| Crystal | Symmetry | Functional | Magnetic moment per atom [Bohr magnetons per atom] |
|---|---|---|---|
| Hf9Mo4S | P63/mmc | r²SCAN | 0.00 |